DD-PBE0 on HSE06 geometries predicts that a complex of a nitrogen self-interstitial and substitutional zirconium on the aluminum site in AlN (charge -1, spin 1/2, about C1 symmetry, nucleus: Al with 5 N at 1.89 to 1.97 Å, 1.89 Å from the atom with the most spin) (remark: this charge is never the stable one) has a ²⁷Al quadrupolar coupling constant of 4.39 MHz and a net unpaired spin inside the atomic Voronoi polyhedron of 0.001 electrons.
r²SCAN on HSE06 geometries predicts that vanadium (V, which isn't a vacancy) on Al's site in α-Al2O3 (space group R-3c) (charge 0, spin 1, about C3 symmetry, nucleus: Al with 6 O at 1.84 to 1.98 Å, 3.24 Å from the atom with the most spin, mean of 3 alike) has a ²⁷Al quadrupolar coupling constant of 2.24 MHz and a net unpaired spin inside the atomic Voronoi polyhedron of 0.003 electrons.